Simulation summary

the aqueous cleavage of the Si-O bond of Si(OH)3-OH by acid hydrolysis with H3O⁺ (6 further explicit waters, etchant at 1 mol/L, associative path) was studied in ωB97M-V/C-PCM//B3LYP-D4 (remark: this method missed its lab check; in ωB97M-V/SMD it lies below a neighboring minimum, so is no barrier from that side; probably too high, as the hydronium must stay beside the bond), where its ΔG at 25 °C from the separated reactants to the first transition state (Si–O bond formation with hydrogen transfer) equals 60.2 kJ/mol and its ΔG of TS2 vs. separated reactants (H transfer, 25 °C) equals 60.4 kJ/mol.
Within LC-ωPBE-D3(BJ)/SMD//B3LYP-D4, aqueous HCl attack on the In-O bond joining In(OH)2(H2O) and OSn(OH)3 in a cluster model of an In/Ga/Zn/Sn oxide like IGZO or ITO (route starting with metal binding of the new group, in 1 M pre-associated etchant with 3 extra explicit solvent waters) (remark: this method missed its lab check; includes the metal's uptake of water; the metal may hold too few waters; forms with a further bridge, which can be much lower, were left out) is found to have a free energy of the In–Cl bond-forming transition state TS1 relative to the isolated reactants at 25 °C of -99.5 kJ/mol, a relative free energy of TS2 at 25 °C (In-O cleavage, separated reactants taken as zero) of -109.6 kJ/mol and a Gibbs free energy of the product complex relative to the separated reactants at 25 °C of -121.9 kJ/mol.
Within LC-ωPBE-D3(BJ)/SMD//B3LYP-D4, the aqueous cleavage of the Ge-O bond of Ge(GeH3)3-OH (a cluster model of germanium) by OH⁻ (explicit solvation by 3 further H2O, 1 mol dm⁻³ etchant, by an associative mechanism) (remark: this method missed its lab check; no saddle was found, so a constrained structure stands in for it) is found to have a free energy of the Ge–O bond-forming transition state TS1 relative to the isolated reactants at 25 °C of 40.4 kJ/mol.
Within ωB97M-V/C-PCM//B3LYP-D4, the aqueous cleavage of the Si-P bond of SiF3-PH2 (a cluster model of phosphorus-doped silicon) by HF2⁻ (3 further explicit waters, etchant at 1 mol/L, associative path) (remark: this method missed its lab check; no saddle was found, so a constrained structure stands in for it; in ωB97M-V/SMD it lies below a neighboring minimum, so is no barrier from that side) is found to have a free energy of the Si–F bond-forming transition state TS1 relative to the isolated reactants at 25 °C of 36.1 kJ/mol.
Within PBE0-D3(BJ)/SMD//B3LYP-D4, the reaction SiH(SiH3)F-SiH3 + NH2O⁻ (Si-Si cleavage, aqueous, Si cluster model) (explicit solvation by 3 further H2O, 1 mol dm⁻³ etchant, by an associative mechanism) (remark: this method missed its lab check; no saddle was found, so a constrained structure stands in for it) is found to have a free energy of the Si–O bond-forming transition state TS1 relative to the isolated reactants at 25 °C of 29.8 kJ/mol and a Gibbs free energy of TS2 (Si–Si bond cleavage) relative to the separated reactants at 25 °C of 22.9 kJ/mol.
Within ωB97M-V/SMD//B3LYP-D4, the wet-etch step in which aqueous HF2⁻ breaks the Ge-O bond of the GeO2 cluster model Ge(OH)F2-OGe(OH)3 (explicit solvation by 3 further H2O, 1 mol dm⁻³ etchant, by an associative mechanism) (remark: this method missed its lab check; no saddle was found, so a constrained structure stands in for it) is found to have a free energy of the Ge–O bond-forming transition state TS1 relative to the isolated reactants at 25 °C of 9.0 kJ/mol.
Within r²SCAN-D4/SMD//B3LYP-D4, aqueous-phase rupture of the Sn–O linkage by HCl in a tin-oxo photoresist modeled as the cluster Sn(CH3)2(OH)-OSn(OH)2CH3 (route starting with metal binding of the new group, in 1 M pre-associated etchant with 3 extra explicit solvent waters) (remark: this method missed its lab check; the vibrations don't confirm a saddle; includes the metal's uptake of water; the metal may hold too few waters; forms with a further bridge, which can be much lower, were left out) is found to have a free energy of the Sn–Cl bond-forming transition state TS1 relative to the isolated reactants at 25 °C of -27.1 kJ/mol.
Within PBE0-D3(BJ)/SMD//B3LYP-D4, neutral Si–Ge bond hydrolysis in Si(GeH3)(OH)2–GeH3 (SiGe cluster model) in water (associative reaction in pure water with 3 more waters included explicitly) (remark: this method missed its lab check) is found to have a free energy of the Si–O bond-forming transition state TS1 relative to the isolated reactants at 25 °C of 61.6 kJ/mol, a relative Gibbs energy of intermediate 1 (adduct, 25 °C, separated reactants = 0) of 55.8 kJ/mol, a G_rel of transition state 2 (H transfer and Si–Ge bond rupture, 25 °C, zero at the isolated reactants) of 68.8 kJ/mol and a ΔG of the second intermediate vs. separated reactants (bond broken, new group bound to the center, 25 °C) of 44.7 kJ/mol.
Within ωB97M-V/SMD//B3LYP-D4, the cleavage of the Si-C bond of Si(OH)3-CH2F by water in aqueous solution, with Si(OH)3-CH2F as a cluster model of a low-k film as made or after a plasma (associative reaction in pure water with 3 more waters included explicitly) (remark: this method missed its lab check; in ωB97M-V/SMD it lies below a neighboring minimum, so is no barrier from that side) is found to have a ΔG(separated reactants → TS1) for Si-O formation with 2 H transfers at 25 °C of 82.7 kJ/mol.
the aqueous oxidation of the Si-C bond of Si(OH)2F-CH3 (a cluster model of a low-k organosilicate) by H2SO5 (3 further explicit waters, etchant at 1 mol/L, its parts already together, multistep oxidation) was studied in LC-ωPBE-D3(BJ)/SMD//B3LYP-D4 (remark: this method missed its lab check; in ωB97M-V/SMD it lies below a neighboring minimum, so is no barrier from that side), where its ΔG(separated reactants → TS1) for Si-O formation with 2 H transfers at 25 °C equals 58.8 kJ/mol.
Within LC-ωPBE-D3(BJ)/SMD//B3LYP-D4, hydrolytic cleavage of the silicon–oxygen bond of the SiO2 model compound SiF3-OSi(OH)F2 facilitated by aqueous H3PO4 (explicit solvation by 3 further H2O, 1 mol dm⁻³ etchant, by an associative mechanism) (remark: this method missed its lab check; no saddle was found, so a constrained structure stands in for it) is found to have a free energy of the Si–O bond-forming transition state TS1 relative to the isolated reactants at 25 °C of 17.6 kJ/mol.
Within LC-ωPBE-D3(BJ)/SMD//B3LYP-D4, the aqueous cleavage of the Si-Ge bond of SiH(GeH3)(OH)-GeH3 (a cluster model of SiGe) by F⁻ with NH4⁺ (3 further explicit waters, etchant at 1 mol/L, its parts already together, associative path) (remark: this method missed its lab check; no saddle was found, so a constrained structure stands in for it) is found to have a free energy of the Si–F bond-forming transition state TS1 relative to the isolated reactants at 25 °C of 36.6 kJ/mol.
Within DLPNO-CCSD(T)/CBS//B3LYP-D4 plus ωB97M-V/SMD solvation, the reaction of F⁻ with the Si(SiH3)3–Br cluster model of halogen-etched Si that breaks the Si–Br bond in water (A-type (associative) path, +1 explicit H2O, 1 M etchant) (remark: this method missed its lab check; no saddle was found, so a constrained structure stands in for it; in ωB97M-V/SMD it lies below a neighboring minimum, so is no barrier from that side; with so few waters the separated reactants lie too high, so the etchant seems too reactive) is found to have a free energy of the Si–F bond-forming transition state TS1 relative to the isolated reactants at 25 °C of 23.0 kJ/mol.
Within DLPNO-CCSD(T)/CBS//B3LYP-D4 plus ωB97M-V/SMD solvation, the aqueous cleavage of the Si-Si bond of SiF3-SiH2SiH3 (a cluster model of silicon) by HF2⁻ (3 further explicit waters, etchant at 1 mol/L, associative path) (remark: this method missed its lab check; no saddle was found, so a constrained structure stands in for it) is found to have a free energy of the Si–F bond-forming transition state TS1 relative to the isolated reactants at 25 °C of 30.2 kJ/mol.
Within ωB97M-V/C-PCM//B3LYP-D4, the aqueous cleavage of the Si-Si bond of SiH(OH)-Si on an edge of a ten-atom silicon cage capped with H, as on a (100) face (a cluster model of silicon), by water (helped by H3PO4) (explicit solvation by 3 further H2O, 1 mol dm⁻³ etchant, by an associative mechanism) (remark: this method missed its lab check; in ωB97M-V/SMD it lies below a neighboring minimum, so is no barrier from that side) is found to have a ΔG(separated reactants → TS1) for Si-O formation with 2 H transfers at 25 °C of 96.2 kJ/mol.
the aqueous cleavage of the Si-N bond of Si(NH2)3-NH2 (a cluster model of silicon nitride) by OH⁻ (1 further explicit water, etchant at 1 mol/L, associative path) was studied in r²SCAN-D4/SMD//B3LYP-D4 (remark: this method missed its lab check; with so few waters the separated reactants lie too high, so the etchant seems too reactive), where its free energy of the Si–O bond-forming transition state TS1 relative to the isolated reactants at 25 °C equals 61.0 kJ/mol, its relative Gibbs energy of intermediate 1 (adduct, 25 °C, separated reactants = 0) equals 30.4 kJ/mol, its ΔG(IM2) relative to isolated reactants (adduct, T = 25 °C) equals 20.9 kJ/mol, its Gibbs free energy of the third intermediate (adduct) relative to the separated reactants at 25 °C equals 17.6 kJ/mol, its Gibbs free energy of TS3 (Si-N bond cleavage) relative to the separated reactants at 25 °C equals 32.1 kJ/mol and its Gibbs free energy of the product complex relative to the separated reactants at 25 °C equals -38.7 kJ/mol.
Within PBE0-D3(BJ)/SMD//B3LYP-D4, the aqueous cleavage of the Si-O bond of Si(OSiH3)2(O⁻)-OSiH3 (a cluster model of SiO2 in an alkali) by acid hydrolysis with H3O⁺ (3 further explicit waters, etchant at 1 mol/L, associative path) (remark: this method missed its lab check; in ωB97M-V/SMD it lies below a neighboring minimum, so is no barrier from that side) is found to have a free energy of the Si–O bond-forming transition state TS1 relative to the isolated reactants at 25 °C of -9.2 kJ/mol, a ΔG of TS2 vs. separated reactants (H transfer, 25 °C) of 4.6 kJ/mol and a free energy of the H-transfer transition state TS3 relative to the isolated reactants at 25 °C of 2.4 kJ/mol.
Within LC-ωPBE-D3(BJ)/SMD//B3LYP-D4, the aqueous cleavage of the Si-O bond of Si(CH3)(OH)2-OSiH3 (a cluster model of a low-k organosilicate) by water (helped by acetic acid) (explicit solvation by 3 further H2O, 1 mol dm⁻³ etchant, by an associative mechanism) (remark: this method missed its lab check; in ωB97M-V/SMD it lies below a neighboring minimum, so is no barrier from that side) is found to have a free energy of the Si–O bond-forming transition state TS1 relative to the isolated reactants at 25 °C of 71.2 kJ/mol.